Simulation summary

At the r²SCAN level, MgZr3Ir4 in R-3m shows a density of states at the Fermi level with spin-orbit coupling of 0.75 per eV per atom and a cohesive energy with SOC of 6.33 eV atom⁻¹.

According to r²SCAN, MgZrAu2Ga2 in P-6m2 has a density of states at the Fermi level with spin-orbit coupling of 0.25 per eV per atom.

According to r²SCAN, V12AlSb3 in Pmmm has a density of states at the Fermi level with spin-orbit coupling of 0.88 per eV per atom.

According to r²SCAN, LaZrTaN3 in P2_1/m has a density of states at the Fermi level with spin-orbit coupling of 0.29 per eV per atom and a cohesive energy with SOC of 6.83 eV atom⁻¹.

According to r²SCAN, Y5Sn3S in P6_3/mcm has a density of states at the Fermi level with spin-orbit coupling of 0.47 per eV per atom.

According to r²SCAN, Ti2VIr in Ama2 has a density of states at the Fermi level with spin-orbit coupling of 0.88 per eV per atom and a cohesive energy with SOC of 5.68 eV atom⁻¹.

According to r²SCAN, CaAu2InAl in P4/nmm has a density of states at the Fermi level with spin-orbit coupling of 0.38 per eV per atom.

At the r²SCAN level, Ti3Pt4Al in Pmma shows a density of states at the Fermi level with spin-orbit coupling of 0.66 per eV per atom and a cohesive energy with SOC of 5.74 eV atom⁻¹.